Calculated properties

MoRu4Al3 [Cmmm], Cmmm configuration, 33% heteroatomic pairs; r2SCAN; crystallographic density D_x 8.821 g/cm³; mean nearest-neighbour distance 2.600 Å
ScHfCoZn [P4mm]; r2SCAN; crystallographic density D_x 8.493 g/cm³; mean nearest-neighbour distance 2.762 Å; unit-cell parameter a 3.223 Å; unit-cell parameter c 6.544 Å; mean bond length between the Hf site and its 13 nearest neighbours 2.933 Å
Ca2Zr2S3O3 [Fmm2]; PBEsol; crystallographic density D_x 3.827 g/cm³; mean nearest-neighbour distance 2.240 Å; unit-cell parameter a 8.725 Å; b-axis length 10.22 Å; unit-cell parameter c 7.917 Å; mean bond length between the Zr site and its 2 nearest neighbours 2.012 Å
Mg4ZnSe5 [R-3m]; r2SCAN; crystallographic density D_x 4.610 g/cm³; mean nearest-neighbour distance 2.711 Å; unit-cell parameter a 3.844 Å; unit-cell parameter c 47.06 Å; mean bond length between the Mg site and its 6 nearest neighbours 2.728 Å
Kr [Fm-3m]; HSE06+D3; crystallographic density D_x 2.551 g/cm³; mean nearest-neighbour distance 4.257 Å; unit-cell parameter a 6.020 Å; d_min(Kr–any atom) 4.257 Å [expt.: a = 5.68 Å (fcc, 82 K); Kr (fcc, Fm-3m): density = 3.07 g/cm³]
ZnN [F-43m]; r2SCAN; crystallographic density D_x 5.656 g/cm³; mean nearest-neighbour distance 1.963 Å; unit-cell parameter a 4.534 Å; mean bond length between the Zn site and its 4 nearest neighbours 1.963 Å
HfZr2S6 [P-31m]; r2SCAN+D3(BJ); crystallographic density D_x 4.532 g/cm³; mean nearest-neighbour distance 2.541 Å; unit-cell parameter a 6.327 Å; unit-cell parameter c 5.847 Å; mean bond length between the Zr site and its 6 nearest neighbours 2.562 Å
TiNb2 [P63/mmc]; r2SCAN; crystallographic density D_x 6.987 g/cm³; mean nearest-neighbour distance 2.802 Å; unit-cell parameter a 5.444 Å; unit-cell parameter c 8.655 Å; mean radius of the first coordination shell around the niobium site 2.899 Å
HfTa7 [P4/mmm]; r2SCAN; crystallographic density D_x 16.19 g/cm³; mean nearest-neighbour distance 2.869 Å; unit-cell parameter a 4.711 Å; unit-cell parameter c 6.678 Å; mean bond length between the Hf site and its 8 nearest neighbours 2.925 Å
Fe2AsTe [P63/mmc]; PBEsol; crystallographic density D_x 8.720 g/cm³; mean nearest-neighbour distance 2.448 Å; unit-cell parameter a 3.803 Å; unit-cell parameter c 9.556 Å; mean bond length between the Fe site and its 6 nearest neighbours 2.510 Å
Cd3Mg2SSe4 [R3m]; r2SCAN; crystallographic density D_x 4.495 g/cm³; mean nearest-neighbour distance 2.580 Å; unit-cell parameter a 4.248 Å; unit-cell parameter c 52.03 Å; mean bond length between the Mg site and its 4 nearest neighbours 2.580 Å
Ba2TiO3F2 [P4/nmm]; HSE06; crystallographic density D_x 5.428 g/cm³; mean nearest-neighbour distance 2.251 Å; unit-cell parameter a 3.887 Å; unit-cell parameter c 16.55 Å; mean radius of the first coordination shell around the barium site 2.690 Å
In2PAs [P-6m2]; r2SCAN; crystallographic density D_x 6.277 g/cm³; mean nearest-neighbour distance 2.796 Å
La3Cu [Imm2]; r2SCAN; crystallographic density D_x 6.588 g/cm³; mean nearest-neighbour distance 3.051 Å; unit-cell parameter a 3.681 Å; b-axis length 11.37 Å; unit-cell parameter c 5.783 Å; d_min(Cu–any atom) 3.042 Å
Mg3Nb2S8 [C2/m]; HSE06; crystallographic density D_x 2.986 g/cm³; mean nearest-neighbour distance 2.342 Å; unit-cell parameter a 12.62 Å; b-axis length 7.519 Å; unit-cell parameter c 6.426 Å; ∠(a, c) of the conventional cell 109.9 degrees
YC [P63/mmc]; r2SCAN; crystallographic density D_x 5.011 g/cm³; mean nearest-neighbour distance 2.563 Å; unit-cell parameter a 3.495 Å; unit-cell parameter c 6.322 Å; d_min(Y–any atom) 2.563 Å
CrTi2HfC2N2 [Cm], Cm configuration, 42% heteroatomic pairs; r2SCAN; crystallographic density D_x 7.666 g/cm³; mean nearest-neighbour distance 2.119 Å; unit-cell parameter a 10.09 Å; b-axis length 3.086 Å; unit-cell parameter c 10.68 Å; ∠(a, c) of the conventional cell 99.73 degrees
AlTi2BiO6 [I4mm]; r2SCAN; crystallographic density D_x 5.250 g/cm³; mean nearest-neighbour distance 1.901 Å; unit-cell parameter a 3.700 Å; unit-cell parameter c 19.77 Å; mean bond length between the Al site and its 5 nearest neighbours 1.895 Å
Rh3GaC [Pm-3m]; r2SCAN; crystallographic density D_x 10.03 g/cm³; mean nearest-neighbour distance 2.173 Å; unit-cell parameter a 4.014 Å; mean bond length between the Rh site and its 2 nearest neighbours 2.007 Å
Sr2S3 [P-1]; HSE06; crystallographic density D_x 3.455 g/cm³; mean nearest-neighbour distance 2.660 Å; unit-cell parameter a 4.470 Å; b-axis length 5.002 Å; unit-cell parameter c 6.106 Å; mean radius of the first coordination shell around the sulfur site 2.468 Å
Hf3VO8 [R-3m]; r2SCAN; crystallographic density D_x 9.714 g/cm³; mean nearest-neighbour distance 2.116 Å; unit-cell parameter a 3.519 Å; unit-cell parameter c 34.16 Å; mean bond length between the V site and its 8 nearest neighbours 2.085 Å
LuTaO4 [Cmc21]; r2SCAN; crystallographic density D_x 8.902 g/cm³; mean nearest-neighbour distance 1.994 Å; unit-cell parameter a 3.819 Å; b-axis length 15.31 Å; unit-cell parameter c 5.360 Å; mean bond length between the Lu site and its 9 nearest neighbours 2.569 Å [expt.: LuTaO4 (phase not stated): density = 9.75 g/cm³]
Nb3Ru4Ge4 [Immm]; r2SCAN; crystallographic density D_x 9.403 g/cm³; mean nearest-neighbour distance 2.502 Å; unit-cell parameter a 3.883 Å; b-axis length 6.844 Å; unit-cell parameter c 12.94 Å; mean bond length between the Ru site and its 10 nearest neighbours 2.693 Å
CrMn2Pd [Fm-3m]; r2SCAN; crystallographic density D_x 7.155 g/cm³; mean nearest-neighbour distance 2.724 Å; unit-cell parameter a 6.292 Å; mean bond length between the Pd site and its 8 nearest neighbours 2.724 Å